Computed values

tetragonal BaCaZr$_2$O$_6$ (P4/mmm, tetragonal) by rigid-ion Morse (force field) → atomic volume 14.4 Å³ per atom
rhombohedral NaSbSe$_2$ (R$\bar{3}$m, rhombohedral), in the unit cell of NaAsSe$_2$ by SevenNet-l3i5+D3(BJ) (machine-learned potential) → K$_0$ 66 GPa
CuAu-ordered GaAlN$_2$, sheared by +4.5% between the [110] and [001] axes by DFT-PBEsol → theoretical bandgap energy 2.67 eV
CuCl (Fm-3m) by PBEsol+D3 → theoretical bandgap energy 0.00 eV; vs expt.: CuCl (F-43m): band gap 3.4 eV
tetragonal Co$_2$GaAl (P4/mmm, tetragonal), uniaxially strained by +3% along [110], zero transverse strain by DFT-PBEsol → lowest ω$_{opt}$(Γ) (< 0 if imaginary) 172.1 cm^-1
CdCoO2 (P-4m2), -0.5% uniaxial strain along [110] by MACE-MPA-0 (machine-learned potential) → atomic volume 14.4 Å³ per atom
InGaSe$_2$, atomically thin sheet by MACE-MPA-0 (machine-learned potential) (remark: without LO-TO splitting) → highest optical phonon frequency at Γ 249 cm^-1
trigonal Cd$_2$Zn$_6$S$_7$Se (P3m1, trigonal), (0001) biaxial strain, ε = +1.6% by DFT-PBEsol → atomic volume 21.3 Å³ per atom